substitutional fluorine impurity (F_O) in amorphous In-Ga-Zn-O of composition In:Ga:Zn = 2:1:1 | HSE06 (remark: a learned potential made the glass; not checked against measurements) | site-to-site spread (1σ) in the reaction energy of filling V_O from ½F₂ (empty q = 0, filled q = +1, E_F at the CBM) 0.31 eV | site-to-site spread (1σ) in the reaction energy of filling V_O from ½F₂ (empty q = +2, filled q = +1, E_F at the CBM) 0.43 eV
substitutional F on the O site in amorphous In-Zn-O (In:Zn = 1:5) | HSE06 (relaxed in HSE06) (remark: a learned potential made the glass; not checked against measurements; the sites that gave a value needn't be typical) | site-to-site spread (1σ) in the reaction energy of filling V_O from ½F₂ (empty q = 0, filled q = +1, E_F at the CBM) 0.15 eV | site-to-site spread (1σ) in the reaction energy of filling V_O from ½F₂ (empty q = +2, filled q = +1, E_F at the CBM) 0.39 eV
substitutional chlorine impurity (Cl_O) in amorphous In-Ga-Zn-O of composition In:Ga:Zn = 1:1:2 | HSE06 (remark: a learned potential made the glass; not checked against measurements) | site-to-site spread (1σ) in the reaction energy of filling V_O from ½Cl₂ (empty q = +2, filled q = +1, E_F at the CBM) 0.68 eV
substitutional F on the O site in amorphous In-Ga-O (In:Ga = 3:1) | HSE06 (relaxed in HSE06) (remark: a learned potential made the glass; not checked against measurements) | site-to-site spread (1σ) in the reaction energy of filling V_O from ½F₂ (empty q = +2, filled q = +1, E_F at the CBM) 0.43 eV
substitutional N on the O site in amorphous In-Zn-O (In:Zn = 1:2) | DD-PBE0 (remark: a learned potential made the glass; not checked against measurements, and a related check on crystals missed) | site-to-site spread (1σ) in the reaction energy of filling V_O from ½N₂ (empty q = 0, filled q = -1, E_F at the CBM) 0.36 eV | site-to-site spread (1σ) in the reaction energy of filling V_O from ½N₂ (empty q = +2, filled q = -1, E_F at the CBM) 1.05 eV
substitutional fluorine impurity (F_O) in amorphous In-Ga-Zn-O of composition In:Ga:Zn = 10:1:1 | HSE06 (remark: a learned potential made the glass; not checked against measurements; the sites that gave a value needn't be typical) | site-to-site spread (1σ) in the reaction energy of filling V_O from ½F₂ (empty q = 0, filled q = +1, E_F at the CBM) 0.48 eV
substitutional chlorine impurity (Cl_O) in low-density (4.75 g cm⁻³) amorphous InGaZnO₄ | HISS (remark: a learned potential made the glass; not checked against measurements; the sites that gave a value needn't be typical) | site-to-site spread (1σ) in the reaction energy of filling V_O from ½Cl₂ (empty q = 0, filled q = +1, E_F at the CBM) 0.34 eV | site-to-site spread (1σ) in the reaction energy of filling V_O from ½Cl₂ (empty q = +2, filled q = +1, E_F at the CBM) 0.82 eV
substitutional F on the O site in amorphous In-Ga-O (In:Ga = 1:2) | r2SCAN (remark: a learned potential made the glass; not checked against measurements) | site-to-site spread (1σ) in the reaction energy of filling V_O from ½F₂ (empty q = 0, filled q = +1, E_F at the CBM) 0.50 eV | site-to-site spread (1σ) in the reaction energy of filling V_O from ½F₂ (empty q = +2, filled q = +1, E_F at the CBM) 0.63 eV
substitutional fluorine impurity (F_O) in amorphous In-Ga-Zn-O of composition In:Ga:Zn = 2:1:2 | HSE06 (remark: a learned potential made the glass; not checked against measurements) | site-to-site spread (1σ) in the reaction energy of filling V_O from ½F₂ (empty q = +2, filled q = +1, E_F at the CBM) 0.51 eV
F on O's site in amorphous In-Ga-Zn oxide (In:Ga:Zn = 1:3:6) | HSE06 (relaxed in HSE06) (remark: a learned potential made the glass; not checked against measurements) | site-to-site spread (1σ) in the reaction energy of filling V_O from ½F₂ (empty q = 0, filled q = +1, E_F at the CBM) 0.33 eV | site-to-site spread (1σ) in the reaction energy of filling V_O from ½F₂ (empty q = +2, filled q = +1, E_F at the CBM) 0.35 eV